DFT results

Formula, Symmetry, Case, Theory, Remark, γ_surf [J m⁻²]
V4AlC2P, P-6m2, "(11-20) facet, 4.4-Å-thick slab", r²SCAN, -, 2.70
LaFe2PN, Cmcm, "(1 0 0) facet, 7.5-Å-thick slab", HSE06, doubtful: it includes the strain energy of another functional's geometry, 1.58